Simulation summary

Calculations on an In atom (bonded to 5 O; to 6 O without the defect; 3.71 Å from the defect) at an O vacancy holding one H (charge +1; as H on metal; the missing O was bonded to 1 In and 2 Zn; nearest metals Zn at 2.0 Å, Zn at 2.2 Å, In at 2.5 Å, Zn at 3.0 Å and In at 3.1 Å) in a-In–Ga–Zn–O with cation ratio In:Ga:Zn = 2:1:3 with r2SCAN (remark: not checked against measurements; a learned potential made the glass; without the cell's charged background, about 0.2 eV higher per unit of positive charge; with the core hole its sign may differ) yield an initial-state In 1s core-level shift (CLS) from the mean In binding energy in the defect-free film of 0.14 eV and a defect-induced initial-state shift in the In 1s binding energy of the same atom of 0.32 eV. With PBEsol, we obtain for Fe on Mo's site at the 1/2⟨111⟩ screw dislocation in Mo (Im-3m) (Burgers vector 1/2⟨111⟩, line along ⟨111⟩, one defect per 8.1 Å of line) a bulk value of the shortest Fe bond length of 2.7 angstrom, a net charge on the iron atom from Löwdin population analysis, in the bulk of 0.50 e and a m_Hirshfeld(Fe) in the bulk of 2.34 Bohr magnetons. Calculations on zinc- and tantalum-codoped wurtzite AlN, with 8.33% and 4.17% of cation sites occupied, respectively (unstressed, disorder represented by a single Al42Zn4Ta2N48 quasirandom cell) with LDA (remark: not checked against measurements) yield a unit-cell edge length a of 3.114 angstrom and a lattice parameter c of 4.976 angstrom. With RPBE at r2SCAN's lattice, we obtain for a vacancy on the O sublattice next to a H interstitial in hafnium zirconate (HfZrO4) (Pc) (polar o-phase, alternating Hf/Zr (001) layers, q = -3, 3-coordinate O site, defect point group C1) a length of the shortest H–Zr bond at the defect center in a supercell of 96 lattice sites with single-k-point sampling of 1.966 angstrom.